DFT results

bond-breaking step Ir(CH2CHCH2)(CO)3* → Ir(CH2CCH2)(CO)3* + H* on hydrogen-precovered iridium (211), 5.5 H nm⁻², supercell area of 1.82 nm²; rev-vdW-DF2; r(C···H) of the scissile bond in the transition structure 1.48 Å; abs(ν_imag) at the TS, rigid slab 688 cm⁻¹; net Bader charge of the adsorbate at the transition state -0.28 e; ZPE difference between transition state and initial state -0.09 eV
elementary step cod* + O* → cyclo[CH2CH2CHCHCH2CHCHCH]* + OH* on the Rh(100) surface, cod: 1,5-cyclooctadiene; rev-vdW-DF2 (remark: a lower path, on which other bonds change too, may exist); r(C···H) of the scissile bond in the transition structure 1.42 Å; H-O bond length in the transition state (forming bond) 1.19 Å; abs(ν_imag) at the TS, rigid slab 1316 cm⁻¹; net Bader charge of the adsorbate at the transition state -0.75 e; ZPE difference between transition state and initial state -0.13 eV